Formula; Space group; System; Method; Remark; Result; experimental value
MgCuNi2C; P4/mmm; -; r2SCAN meta-GGA; -; "C33 298.8 GPa; C44 47.97 GPa; ν_VRH 0.320; aggregate compressional wave velocity VP 6.429 km/s; transverse elastic wave velocity in the polycrystal 3.307 km/s; Debye temperature ΘD from the average sound velocity 493.2 K"; -
tetragonal CuHf4Zn; #123; -; DFT (PBEsol); -; atomic volume 18.6 Å3/atom; -
trigonal C4GeSi3Sn2; #156; -; PET-MAD-S 1.6 (machine-learned potential); -; E_form 0.44 eV atom⁻¹; -
orthorhombic CuMo2Ni; #25; -; HISS; -; "electronic DOS in a window of about ±0.2 eV centered on the Fermi energy 0.412 states/eV per atom; mean Fermi speed 4.918 10⁵ m/s"; -
monoclinic MoRe2S3Se2Te; #8; -; r2SCAN+D3(BJ); -; atomic volume 20.2 Å3/atom; -
monoclinic GaPt5; #12; -; MACE-MPA-0 (machine-learned potential); -; "Voigt–Reuss–Hill shear modulus 49.18 GPa; E_Hill 137.3 GPa; ν_VRH 0.396; aggregate compressional wave velocity VP 3.910 km/s; transverse elastic wave velocity in the polycrystal 1.620 km/s; Debye temperature ΘD from the average sound velocity 219.2 K"; -
rhombohedral CaI2; #166; -; M05; -; calculated lowest direct band-gap energy E_dir 6.327 eV; -
tetragonal LiRh2Ti; #123; -; HSE06 hybrid DFT; -; calculated Eg 0.00 eV; -
PtAgCuAl3; Pmm2; -; DFT (PBEsol); -; K0 115 GPa; -
trigonal Cu3Ga2Ni; #164; -; rev-vdW-DF2; doubtful: it includes the strain energy of another functional's geometry; E_form 0.05 eV atom⁻¹; -
rhombohedral Cu4KP3; #166; -; PET-OMat-S (machine-learned potential); -; atomic volume 17.6 Å3/atom; -
hexagonal Si2W; #180; +1% (10-10) biaxial strain; LMBJ; doubtful: the gap is so narrow that the bands may be crossed or inverted; calculated Eg 0.05 eV; Si2W (hexagonal, P6222): band gap = 0.4 eV (film, resistivity vs temperature)